Simulation summary

GGA-PBEsol run on hexagonal In1 Sc1 Zr1(10-10) slab (P63/mmc), 17.3 Å film (remark: doubtful: the cells may differ in a second way, such as a distortion that only some of them made, so their differences needn't come from the stated change) finished: density of states within about 0.2 eV of the Fermi level = 1.146 states/eV per atom
GGA-PBEsol run on monoclinic Ag1 F6 Fe1 K1(100) slab (C2), 8.8 Å film (remark: doubtful: the cells may be in different spin or electronic states, so their differences needn't come from the stated change) finished: largest spin moment on one atom = 3.684 μB
EV93 run on tetragonal Ga2 Mg1 Ti2 (P4/mbm) finished: density of states within about 0.2 eV of the Fermi level = 0.643 states/eV per atom
GGA-PBEsol run on trigonal Cd3 Hg3 S4 Se2 (P3m1), neutral Cd vacancy (next to 3 S and 1 Se), 36-atom cell, from the pure elements finished: formation energy = 3.55 eV
HISS run on monoclinic Lu2 O7 Zr2(110) slab (C2/m), 5.4 Å film finished: electron affinity = 2.57 eV
r²SCAN run on Rh3Zn (P63/mmc) finished: density of states within about 0.4 eV of the Fermi level = 1.164 states/eV per atom
r2SCAN-L run on K3Ni2F7 (I4/mmm) (remark: not the ground state) finished: largest spin moment on one atom = 1.754 μB
GGA-PBEsol run on D019 Ti3Sn(10-11) slab, 3.4 Å film finished: surface energy = 2.02 J/m2